Calculated properties

compound & space group & system & experiment & theory & calculated band gap [eV] \\
\hline
Ir$_3$Fe & Pm$\bar{3}$m, #221 & lattice parameters set to UIr$_3$ values & - & HISS & 0.00 \\
VBe$_{12}$ & I4/mmm, #139 & - & band gap 0 eV (a metal, no gap) & DFT-PBEsol & 0.00 \\
Zr2N2O & I4/mmm & +3% biaxial strain in the (100) plane, other dimensions held & - & DSH & 3.38 \\
CoCu2Al4 & C2/m & +3% biaxial strain in the (001) plane & - & HISS & 0.00 \\
NbTaPdTe$_6$ & Cm, #8 & - & - & rVV10 & 0.00 \\
B19 PdTi & Pmma, #51 & - & - & OFR2 & 0.00 \\
FeNb2S6 & Cm & -0.8% uniaxial strain along [010] & - & DSH & 1.72 \\
TiCdCs$_2$O$_4$ & I$\bar{4}$, #82 & - & - & DFT-PBEsol & 3.28 \\